First-principles data

B20 RuGe (P213), Ti substituting for Ru, 1 in 16 by r2SCAN meta-GGA -> substitution energy -0.68 eV